Simulation summary

Q: What does DD-r2SCANH with spin-orbit coupling give for LuTeI in P3m1?
A: The computed bandgap energy is 2.74 eV.

Task: estimate the DFT-r2SCAN result for NaCl-type zirconium monohydride.
Answer: net magnetization 0.00 μB per atom